Calculated properties

## SrCaLa4C2Sn2 in #139
HISS results
remark: doubtful: the cell and its end members may not have kept one structure
energy of mixing from CaLa2CSn and SrLa2CSn in the P4/mmm structure: 2.416 meV/atom